Relaxed structures from a DFT study of OH adsorbed on Mo(321) precovered with 1.8 acac per nm²

They can include metastable forms and reference structures, such as a clean host or a free molecule. Learned potentials proposed many of the starting structures, and made any amorphous part.

A slab (C15H22Mo99O7), relaxed in rev-vdW-DF2 with the first 45 atoms held:
143
Lattice="13.6343 0 0 -5.9991 12.2436 0 0 0 27.5" pbc="T T F"
Mo 0 0 6
Mo 2.363 1.36 6
Mo 4.727 2.721 6
Mo 7.09 4.081 6
Mo 9.453 5.442 6
Mo -1.818 6.802 6
Mo 0.545 8.162 6
Mo 2.909 9.523 6
Mo 5.272 10.883 6
Mo 9.271 0.291 6.841
Mo 11.635 1.652 6.841
Mo 0.364 3.012 6.841
Mo 2.727 4.373 6.841
Mo 5.09 5.733 6.841
Mo 7.453 7.093 6.841
Mo -3.818 8.454 6.841
Mo -1.454 9.814 6.841
Mo 0.909 11.175 6.841
Mo 4.908 0.583 7.683
Mo 7.272 1.943 7.683
Mo 9.635 3.304 7.683
Mo -1.636 4.664 7.683
Mo 0.727 6.025 7.683
Mo 3.09 7.385 7.683
Mo 5.454 8.745 7.683
Mo 7.817 10.106 7.683
Mo -3.454 11.466 7.683
Mo 0.545 0.875 8.525
Mo 2.909 2.235 8.525
Mo 5.272 3.595 8.525
Mo 7.635 4.956 8.525
Mo 9.998 6.316 8.525
Mo -1.272 7.677 8.525
Mo 1.091 9.037 8.525
Mo 3.454 10.397 8.525
Mo 5.817 11.758 8.525
Mo 9.817 1.166 9.366
Mo 12.18 2.526 9.366
Mo 0.909 3.887 9.366
Mo 3.272 5.247 9.366
Mo 5.636 6.608 9.366
Mo 7.999 7.968 9.366
Mo -3.272 9.328 9.366
Mo -0.909 10.689 9.366
Mo 1.454 12.049 9.366
Mo 3.092 0.111 10.215
Mo 5.444 1.471 10.223
Mo 7.819 2.836 10.217
Mo 10.179 4.199 10.216
Mo -1.103 5.555 10.225
Mo 1.272 6.91 10.215
Mo 3.632 8.279 10.208
Mo 5.992 9.633 10.222
Mo -5.267 10.99 10.216
Mo 12.373 0.406 11.029
Mo 3.479 3.134 11.044
Mo 5.823 4.479 11.03
Mo -0.722 8.565 11.028
Mo 4.022 11.301 11.043
Mo 1.113 1.771 11.072
Mo 8.196 5.864 11.08
Mo -3.072 7.224 11.052
Mo 1.661 9.935 11.069
Mo 8.007 0.688 11.85
Mo 10.364 2.065 11.917
Mo -0.909 3.424 11.918
Mo 1.456 4.764 11.853
Mo 3.819 6.139 11.911
Mo 6.155 7.485 11.871
Mo 8.536 8.852 11.883
Mo -2.72 10.224 11.918
Mo -0.361 11.583 11.915
Mo 6.587 10.475 12.741
Mo 3.657 1.017 12.779
Mo 6.053 2.318 12.753
Mo 8.339 3.706 12.772
Mo 10.744 5.114 12.778
Mo -0.5 6.403 12.752
Mo 1.805 7.775 12.764
Mo 4.221 9.181 12.778
Mo -4.74 11.851 12.787
Mo 1.616 2.647 13.457
Mo 6.341 5.328 13.544
Mo 8.682 6.756 13.46
Mo -0.175 9.376 13.535
Mo 2.166 10.81 13.461
Mo 12.906 1.214 13.553
Mo 3.98 4.047 13.572
Mo -2.577 8.16 13.595
Mo 4.531 12.219 13.576
Mo 10.813 3.058 14.247
Mo 6.264 0.122 14.267
Mo 8.56 1.496 14.35
Mo -0.305 4.207 14.27
Mo 1.996 5.573 14.338
Mo 4.299 7.149 14.267
Mo -2.253 11.186 14.272
Mo 6.743 8.284 14.354
Mo -4.54 9.723 14.405
C 11.769 0.645 15.586
C 5.213 4.721 15.588
C -1.26 8.792 15.576
C 12.793 1.703 15.743
C -0.234 9.852 15.725
C 10.295 0.784 15.838
O -1.291 3.042 15.765
C 3.737 4.851 15.823
C 6.208 5.798 15.76
O 5.72 7.115 15.849
O -0.686 11.19 15.764
O 9.779 2.107 15.909
O 3.211 6.174 15.889
H -0.88 7.827 15.93
C -2.718 8.941 15.874
O 7.746 9.23 15.938
O -3.214 10.262 15.946
H 5.591 3.759 15.954
H 6.139 11.931 15.973
H 1.127 2.123 16.532
H 7.778 4.514 16.515
H 8.19 6.246 16.51
H 7.319 9.891 16.511
H 1.751 10.252 16.484
H 0.675 0.409 16.58
H 1.27 8.542 16.554
C 0.291 1.431 16.706
C 7.378 5.524 16.679
C 0.908 9.572 16.673
H 3.477 2.935 16.793
H -2.906 7.016 16.832
H 4.03 11.11 16.805
C 3.213 3.99 16.955
H 2.118 4.069 17.026
C -3.196 8.061 17.013
C 3.775 12.167 16.972
H 8.68 0.006 17.051
H 9.35 8.118 17.128
H -0.059 1.563 17.748
H 7.052 5.615 17.733
H 0.573 9.717 17.718
H 10.213 0.254 17.931
H 3.645 4.324 17.916
H -2.727 8.397 17.956

A slab (C15H22Mo99O7), relaxed in rev-vdW-DF2 with the first 45 atoms held:
143
Lattice="13.6343 0 0 -5.9991 12.2436 0 0 0 27.5" pbc="T T F"
Mo 0 0 6
Mo 2.363 1.36 6
Mo 4.727 2.721 6
Mo 7.09 4.081 6
Mo 9.453 5.442 6
Mo -1.818 6.802 6
Mo 0.545 8.162 6
Mo 2.909 9.523 6
Mo 5.272 10.883 6
Mo 9.271 0.291 6.841
Mo 11.635 1.652 6.841
Mo 0.364 3.012 6.841
Mo 2.727 4.373 6.841
Mo 5.09 5.733 6.841
Mo 7.453 7.093 6.841
Mo -3.818 8.454 6.841
Mo -1.454 9.814 6.841
Mo 0.909 11.175 6.841
Mo 4.908 0.583 7.683
Mo 7.272 1.943 7.683
Mo 9.635 3.304 7.683
Mo -1.636 4.664 7.683
Mo 0.727 6.025 7.683
Mo 3.09 7.385 7.683
Mo 5.454 8.745 7.683
Mo 7.817 10.106 7.683
Mo -3.454 11.466 7.683
Mo 0.545 0.875 8.525
Mo 2.909 2.235 8.525
Mo 5.272 3.595 8.525
Mo 7.635 4.956 8.525
Mo 9.998 6.316 8.525
Mo -1.272 7.677 8.525
Mo 1.091 9.037 8.525
Mo 3.454 10.397 8.525
Mo 5.817 11.758 8.525
Mo 9.817 1.166 9.366
Mo 12.18 2.526 9.366
Mo 0.909 3.887 9.366
Mo 3.272 5.247 9.366
Mo 5.636 6.608 9.366
Mo 7.999 7.968 9.366
Mo -3.272 9.328 9.366
Mo -0.909 10.689 9.366
Mo 1.454 12.049 9.366
Mo 3.092 0.105 10.222
Mo 5.447 1.476 10.21
Mo 7.808 2.84 10.221
Mo 10.181 4.195 10.221
Mo -1.083 5.549 10.221
Mo 1.272 6.906 10.223
Mo 3.624 8.284 10.221
Mo 5.992 9.64 10.22
Mo -5.275 11.003 10.221
Mo 1.112 1.776 11.046
Mo 3.473 3.121 11.029
Mo -0.694 8.571 11.042
Mo 1.648 9.919 11.031
Mo 12.384 0.428 11.077
Mo 5.833 4.501 11.066
Mo 8.2 5.87 11.066
Mo -3.063 7.224 11.07
Mo 4.005 11.304 11.081
Mo 7.98 0.684 11.877
Mo 10.329 2.061 11.868
Mo -0.915 3.408 11.897
Mo 1.458 4.768 11.914
Mo 3.825 6.142 11.921
Mo 6.171 7.504 11.854
Mo 8.529 8.878 11.911
Mo -2.724 10.198 11.857
Mo -0.361 11.57 11.913
Mo 3.635 0.946 12.744
Mo 6.536 10.494 12.749
Mo 6.033 2.343 12.793
Mo 8.395 3.683 12.772
Mo 10.746 5.033 12.759
Mo -0.538 6.423 12.786
Mo 1.844 7.776 12.759
Mo 4.212 9.133 12.798
Mo -4.698 11.865 12.777
Mo 12.83 1.296 13.458
Mo 4.008 3.94 13.531
Mo 6.377 5.363 13.463
Mo 8.674 6.697 13.458
Mo -2.618 8.08 13.454
Mo 2.164 10.77 13.543
Mo 4.528 12.188 13.459
Mo 1.621 2.696 13.576
Mo -0.206 9.477 13.57
Mo 6.128 0.314 14.284
Mo 1.934 5.719 14.281
Mo 4.458 6.921 14.282
Mo 6.7 8.342 14.319
Mo -4.508 9.749 14.274
Mo -2.2 11.037 14.33
Mo 8.563 1.459 14.354
Mo 10.87 2.934 14.387
Mo -0.364 4.339 14.368
C 2.974 3.317 15.61
C 1.053 10.133 15.605
C 3.959 4.411 15.736
C 1.508 3.4 15.826
O 3.482 5.743 15.776
C -0.422 10.247 15.813
C 2.054 11.205 15.759
O 7.562 0.282 15.856
H 3.39 2.36 15.943
O -1.815 4.036 15.902
O 0.986 4.713 15.936
O 7.788 9.313 15.861
O -0.964 11.565 15.9
O 9.585 2.484 15.975
H 1.435 9.168 15.954
H 7.343 10.084 16.259
H 5.519 3.159 16.52
H 5.937 4.893 16.483
H 3.642 9.941 16.499
H 4.019 11.68 16.537
H 1.352 1.439 16.707
C 5.123 4.173 16.669
C 3.219 10.937 16.688
H -0.587 8.326 16.765
H -0.128 2.41 16.869
C 0.969 2.455 16.885
H -1.493 6.431 16.935
H -2.069 9.312 16.876
C -0.969 9.347 16.902
C 11.427 4.457 17.086
C 9.45 2.938 17.203
H 7.371 2.505 17.42
C 10.317 3.901 17.723
H 4.794 4.282 17.721
C -1.442 5.597 17.658
H 2.885 10.989 17.743
H -0.376 5.347 17.765
H 1.296 2.784 17.89
H -0.651 9.715 17.895
C 8.306 2.398 17.991
H 8.432 1.319 18.164
H -1.858 5.922 18.619
H 10.09 4.274 18.721
H 8.211 2.914 18.954

A slab (C15H22Mo99O7), relaxed in rev-vdW-DF2 with the first 45 atoms held:
143
Lattice="13.6343 0 0 -5.9991 12.2436 0 0 0 27.5" pbc="T T F"
Mo 0 0 6
Mo 2.363 1.36 6
Mo 4.727 2.721 6
Mo 7.09 4.081 6
Mo 9.453 5.442 6
Mo -1.818 6.802 6
Mo 0.545 8.162 6
Mo 2.909 9.523 6
Mo 5.272 10.883 6
Mo 9.271 0.291 6.841
Mo 11.635 1.652 6.841
Mo 0.364 3.012 6.841
Mo 2.727 4.373 6.841
Mo 5.09 5.733 6.841
Mo 7.453 7.093 6.841
Mo -3.818 8.454 6.841
Mo -1.454 9.814 6.841
Mo 0.909 11.175 6.841
Mo 4.908 0.583 7.683
Mo 7.272 1.943 7.683
Mo 9.635 3.304 7.683
Mo -1.636 4.664 7.683
Mo 0.727 6.025 7.683
Mo 3.09 7.385 7.683
Mo 5.454 8.745 7.683
Mo 7.817 10.106 7.683
Mo -3.454 11.466 7.683
Mo 0.545 0.875 8.525
Mo 2.909 2.235 8.525
Mo 5.272 3.595 8.525
Mo 7.635 4.956 8.525
Mo 9.998 6.316 8.525
Mo -1.272 7.677 8.525
Mo 1.091 9.037 8.525
Mo 3.454 10.397 8.525
Mo 5.817 11.758 8.525
Mo 9.817 1.166 9.366
Mo 12.18 2.526 9.366
Mo 0.909 3.887 9.366
Mo 3.272 5.247 9.366
Mo 5.636 6.608 9.366
Mo 7.999 7.968 9.366
Mo -3.272 9.328 9.366
Mo -0.909 10.689 9.366
Mo 1.454 12.049 9.366
Mo 3.09 0.12 10.219
Mo 5.447 1.48 10.224
Mo 7.823 2.83 10.221
Mo 10.178 4.2 10.218
Mo -1.1 5.553 10.228
Mo 1.267 6.912 10.22
Mo 3.625 8.276 10.214
Mo 5.992 9.629 10.209
Mo -5.267 10.996 10.218
Mo 12.372 0.397 11.024
Mo -3.068 7.222 11.049
Mo -0.719 8.567 11.029
Mo 4.021 11.293 11.043
Mo 1.106 1.779 11.079
Mo 3.477 3.149 11.07
Mo 5.843 4.5 11.063
Mo 8.213 5.857 11.068
Mo 1.654 9.939 11.073
Mo 6.164 7.493 11.829
Mo 8.006 0.682 11.857
Mo 10.364 2.057 11.921
Mo -0.929 3.405 11.885
Mo 1.434 4.774 11.882
Mo 3.812 6.146 11.91
Mo 8.531 8.84 11.885
Mo -2.727 10.216 11.915
Mo -0.366 11.589 11.92
Mo -0.518 6.396 12.748
Mo 6.57 10.469 12.73
Mo 3.655 0.985 12.784
Mo 6.053 2.323 12.781
Mo 8.371 3.68 12.773
Mo 10.764 5.093 12.787
Mo 1.81 7.753 12.77
Mo 4.221 9.15 12.773
Mo -4.74 11.848 12.788
Mo 12.903 1.242 13.541
Mo 1.628 2.666 13.464
Mo 3.953 3.985 13.455
Mo 6.321 5.361 13.463
Mo 8.647 6.73 13.452
Mo -0.187 9.374 13.533
Mo 2.165 10.8 13.455
Mo -2.577 8.154 13.581
Mo 4.536 12.204 13.568
Mo 6.256 0.113 14.276
Mo 8.554 1.499 14.344
Mo 10.858 3.055 14.282
Mo 4.452 7.009 14.264
Mo 6.701 8.348 14.333
Mo -2.263 11.16 14.278
Mo -0.316 4.208 14.355
Mo 1.975 5.659 14.376
Mo -4.557 9.712 14.392
C 11.802 0.612 15.579
C -1.267 8.769 15.594
C -0.827 1.688 15.738
C -0.257 9.842 15.732
C 10.328 0.731 15.819
O -1.321 3.01 15.839
C -2.734 8.888 15.849
O -0.712 11.179 15.774
O 9.796 2.049 15.9
O 3.173 6.525 15.898
H -0.874 7.809 15.947
O 7.643 9.246 15.945
O -3.242 10.207 15.941
O 0.701 5.283 15.975
H 6.184 11.896 15.951
H 7.227 10.003 16.397
H 0.77 0.431 16.489
H 1.133 2.166 16.535
H 1.268 8.553 16.541
H 1.729 10.27 16.469
C 0.332 1.422 16.676
H -2.967 6.928 16.711
C 0.897 9.579 16.668
H 4.067 11.045 16.759
C -3.251 7.966 16.939
C 3.809 12.099 16.942
H 9.291 8.017 17.016
H 2.714 12.179 17.019
C 3.014 6.636 17.202
C 0.774 5.511 17.273
H 4.225 8.364 17.501
H -0.008 1.471 17.729
H -1.324 5.543 17.665
H 5.075 6.83 17.731
H 0.573 9.714 17.719
H 10.244 0.173 17.908
C 1.879 6.143 17.851
C 4.115 7.345 17.913
H -2.813 8.252 17.913
H -0.561 3.995 17.992
C -0.409 5.082 18.074
H 1.838 6.293 18.929
H 3.933 7.407 18.992
H -0.302 5.364 19.128
